crystal & symmetry & system & functional & remark & result \\
\hline
InCrSbO6 & P42nm & - & r2SCAN+U & without LO-TO splitting & ω$_{max}$(Γ) 774 1/cm \\
Zn$_2$InGaO$_5$ & P6$_3$/mmc, no. 194 & - & r2SCAN & - & phonon cutoff frequency 663 1/cm; average phonon wavenumber 339 1/cm; Debye temperature Θ$_D$ based on the mean phonon frequency ⟨ω⟩ 650 K; max. phononic bandgap width 0 1/cm; vibrational energy at 0 K 63.0 meV per atom; constant-volume specific heat (Cv, 298 K) 0.444 kJ/(kg K) \\
tungsten(VI) oxide & P6$_3$/mcm, no. 193 & - & r2SCAN+SOC & - & σ$_{aa}$/τ at zero doping and T = 900 K 0.00075 ×10¹⁸ per Ω m s; intrinsic σ/τ along c at 900 K 0.0029 ×10¹⁸ per Ω m s \\
AgVP$_2$Se$_6$ & P1, no. 1 & - & r2SCAN+rVV10 and HSE06 & signs depend on the cell's orientation & piezoelectric constant d11 -0.6 pC/N; piezoelectric constant d12 -0.2 pC/N; piezoelectric constant d13 -0.1 pC/N; piezoelectric constant d14 2.0 pC/N; piezoelectric constant d15 -1.9 pC/N; piezoelectric constant d16 -5.1 pC/N \\
Ga7BN8 & Cm & at 600 K & r2SCAN & - & third-order anharmonic force in classically sampled thermal configurations as a percent of the harmonic force 18; percent of heat-carrying phonon scattering due to four-phonon processes 6 \\
Hf$_2$CN & R-3m, no. 166 & - & r2SCAN & - & one-dimensional rms displacement of Hf atoms at 0 K 0.026 Å; one-dimensional rms displacement of C atoms at 0 K 0.049 Å; one-dimensional rms displacement of N atoms at 0 K 0.051 Å \\
Sr$_5$Sb$_3$F & I4/mcm, no. 140 & - & r2SCAN+SOC & The undoped crystal's own electrons and holes change the coefficient by 10 μV/K or more up to 10¹⁸ per cm³ at 900 K, and the second set's often at heavier doping and lower temperature too. Those values hang on the gap, and on giving electrons and holes the same relaxation time. r2SCAN usually makes a gap too narrow. HSE06 gives these bands a gap of 0.99 eV & intrinsic thermopower at 600 K with a scattering rate proportional to the density of states 471 μV/K; intrinsic thermopower at 900 K with a scattering rate proportional to the density of states 297 μV/K \\
CaMg$_2$Ti$_2$O$_7$ & Cmc2$_1$, no. 36 & absolute temperature 300 K & r2SCAN & - & lattice thermal conductivity (κ$_l$) along [100] 3.9 W/m·K; lattice thermal conductivity along [010] 4.3 W/m·K; lattice thermal conductivity along the c axis 4.0 W/m·K \\